Formula & Symmetry & Theory & Remark & Result \\
\hline
LuAsO4 & I41/amd & DFT (r2SCAN) & - & mass per unit volume 6.91 g/cm3; energy relative to the most stable decomposition products -207 meV atom⁻¹; cohesive energy per atom 5.67 eV per atom \\
monoclinic CsGe$_{2}$Br$_{5}$ & Cm, No. 8 & HSE06+D3 & - & total magnetic moment per atom 0.00 μ_B/atom \\
tetragonal VTaCu$_{6}$Se$_{8}$ & P-4m2, No. 115 & DFT (r2SCAN) & - & mass per unit volume 5.81 g/cm3; energy relative to the most stable decomposition products 0 meV atom⁻¹; cohesive energy per atom 4.10 eV per atom \\
tetragonal LiYO2 & I41/amd & hybrid DFT (HSE06) & - & theoretical E$_{g}$ (direct) 5.95 eV \\
monoclinic Tl$_{2}$Se$_{4}$Cl & C2, No. 5 & r²SCAN+rVV10 & - & total magnetic moment per atom 0.00 μ_B/atom \\
hexagonal BeScC & P6$_{3}$/mmc, No. 194 & DFT-PBE & - & mass per unit volume 3.59 g/cm3; energy relative to the most stable decomposition products -86 meV atom⁻¹; cohesive energy per atom 5.69 eV per atom; density of states at the Fermi level 0.38 per eV per atom \\
monoclinic TaO$_{2}$I & Cm, No. 8 & r²SCAN+rVV10 & without LO-TO splitting & maximum zone-center phonon frequency (no LO-TO splitting) 738 cm^-1 \\
rhombohedral ScLaF$_{6}$ & R-3m, No. 166 & DFT (r2SCAN) & - & total magnetic moment per atom 0.00 μ_B/atom \\